First-principles data

With HSE06-D3(BJ)//r2SCAN+rVV10, we obtain for the reaction O-H* + O-SiH3* → (O)2SiH2* + H2 (later ligand exchange; following O-H* + SiH3(NiPr2) → O-SiH3* + HNiPr2; the grafted Si is bonded to one O of the surface) on α-cristobalite SiO2(101) with 4.9 single silanols per nm² (1.63 nm² cell) a lowest unoccupied energy level of the product slab with respect to vacuum, without any gaseous by-product of -1.29 eV. Calculations on Re on Ti's site in tetragonal SrTiO3 (I4/mcm) (charge +2, spin 1/2, about C1 symmetry, nucleus: Ti with 6 O at 1.89 to 2.01 Å, 3.95 Å from the atom with the most spin) with DD-PBE0 on HSE06 geometries (remark: some of the distortion may be the host's own) yield a Voronoi spin population of the atom of 0.015 electrons. With r2SCAN meta-GGA, we obtain for GaSb (F-43m) (in compression along [100], other stresses relaxed) a volumetric strain (expansion positive) under 12% compressive strain of -4.0 %, a volumetric strain (expansion positive) under 14% compressive strain of -4.5 %, a volumetric strain (expansion positive) under 16% compressive strain of -5.1 %, a volumetric strain (expansion positive) under 18% compressive strain of -5.6 % and a volumetric strain (expansion positive) under 20% compressive strain of -6.2 %. With optB88-vdW//rev-vdW-DF2, we obtain for the dissociation of adsorbed HCOOH into adsorbed HCOO and H on F-precovered Rh(111) (9.9 F atoms per nm²) (surface cell area 1.01 nm²) (remark: the same calculation in rev-vdW-DF2 missed its lab check on clean surfaces' barriers; the barrier may be too high, as the path starts above the reactants' lowest state; the clean surface's value is doubtful) a change in transition-state energy from the clean surface, with both energies relative to the gas of 0.44 eV. Calculations on an undercoordinated As with two Ga neighbours and one As neighbour near the Al2O3/GaAs(001) interface with an As-terminated GaAs (1.6 Å into the GaAs from interface 2, the lower As-terminated (001) face of GaAs against Al2O3, total charge 0, reaction: As-H + H′2 → As-H′ + HH′) with r2SCAN meta-GGA (remark: one path at one site in one model; an end point may not be fully relaxed; more than one step, with one saddle converged; not checked against measurements) yield a ΔE_TS relative to a lone neutral passivated DB and H2 gas of 0.91 eV. With r2SCAN+rVV10, we obtain for the reaction H2 → H* + H* (dissociative adsorption) on bare Ti(0001) (1.19 nm² cell) (remark: not checked against measurements; may bind too weakly, as it quenches the slab's magnetism in r2SCAN+rVV10; r2SCAN+rVV10's magnetism here may be an artefact) an E_ads of the unreacted molecule (negative = bound) of -0.17 eV. With HSE06 on r2SCAN geometries, we obtain for an O atom (bonded to 1 In and 2 Ga at 1.86 to 2.13 Å) in amorphous In-Ga-O with In:Ga = 1:2 (defect-free quenched configuration #8) (remark: such values missed their lab check; a learned potential made the glass) an oxygen-17 quadrupolar coupling C_Q of 5.56 MHz. Calculations on a B atom (in BCl2; bonded to 2 Cl, and to O of the surface) of the adsorbed product of the step BCl3 → BCl2* + Cl* on clean α-Al2O3(0001) surface (surface concentration Γ = 0.73 nm⁻²) with r2SCAN ΔSCF on r2SCAN+rVV10 geometries (remark: its lab check passed, but had no case like this; the product may have lower forms; less sure, as electrons probably drifted into a level that the hole pulls down) yield a B 1s core ionization energy (relative to the vacuum level of the surface with no adsorbate, calibrated using one experimental peak) of 199.70 eV.